First-principles data

Within HSE06, an O vacancy with added 2 H near the interface of amorphous Al2O3 on amorphous InGaZnO4 (1.2 Å into the amorphous Al2O3 from interface 1) (remark: one site in one model; includes a wider rearrangement of the stack; a lower structure may be missing; the passivant doesn't stay bonded at the defect; its depth differs with its charge; not checked against measurements) is found to have a H binding energy, positive when bound, referenced to 2 separate H_i 5.2 Å into a-Al2O3, E_F at the CBM of a-InGaZnO4 of -0.42 eV.